HfTi2O5 (C2/m) was studied in r2SCAN+U, where its volume equals 12 Å³ per atom.
Ni7Fe2Si3O16 (R3m) was studied in r²SCAN, where its largest atomic magnetic moment equals 3.79 μ_B, its magnetization equals 0.00 T and its lowest energy among non-FM spin configurations, referenced to FM equals -105 meV per magnetic atom.
Within r2SCAN+rVV10, Mg4SnO5 (Cmcm) is found to have a mass density of 3.95 g/cm³, an energy above the convex hull of competing phases of 153 meV/atom and a cohesion energy of 5.06 eV atom⁻¹.
Within r2SCAN+U, Fe2MoO6 (P63/m) is found to have a volume of 14 Å³ per atom.
Cl6Cu2Ni (C2/m) was studied in LDA+U, by the generalised Bloch theorem, where its E(lowest collinear) − E(spin spiral) via the generalized Bloch theorem equals 0.0 meV per magnetic atom.
Within r²SCAN, Cr2GeMn (Cmcm) is found to have a ΔE_f of 0.0 eV atom⁻¹.
SrFe2O3(OH)2·9H2O (P-1) was studied in r2SCAN+rVV10, where its calculated E_g equals 2.5 eV.
Cr2O4Si (Fddd) was studied in HSE06, where its ΔE_f equals -2.4 eV atom⁻¹.